First-principles data

Crystal, Space group, Case, Functional, Remark, Result
orthorhombic PtF4, Fdd2, -, rev-vdW-DF2, has imaginary modes, shortest F-F interatomic distance 2.760 Å; shortest fluorine-platinum distance 1.892 Å
H-terminated Ge(111), -, "reaction Si2H6(g) + H* → SiH3* + SiH4(g) (exchange with a surface group; the molecule's Si atom gives one of its own H atoms to the leaving group, and takes the surface's) at a surface Ge atom, in-plane supercell area 1.25 nm²", ωB97M-V//r2SCAN+rVV10 with a CCSD(T) cluster correction, not checked against measurements; a higher saddle may lie on the way, "E_a from the adsorbed state 1.80 eV; saddle-point energy relative to the separated reactants 1.52 eV; backward barrier from the adsorbed products 2.22 eV; ΔE‡_overall, largest rise from any state to a subsequent one, desorption step included 1.80 eV"
Ti-doped tetragonal Hf0.5Zr0.5O2 (P42/nmc) with 6.25% of the cation sites substituted, -, "polar-phase (001) in-plane lattice, ε_∥ = -2%, this phase in its lowest-energy epitaxial orientation, single quasirandom Hf15Zr15Ti2O64 supercell", LDA, not checked against measurements, ε_∞ (mean) 5.52
Co substituting for Si at the asymmetric 61.9° grain boundary (1 -5 5)/(-7 -1 1) (Σ17) in fluorite CoSi2, -, "lowest arrangement found, 1.98 antisite atoms per nm²", PBEsol + Landauer transport, "the same calculation in r2SCAN missed its lab check on pure metals' clean boundaries; includes any change in the boundary's own structure; may depend on the cell's size; without spin, though a magnetic state lies lower; may not be converged", solute-induced increase in specific grain boundary resistance -0.010 fΩ m²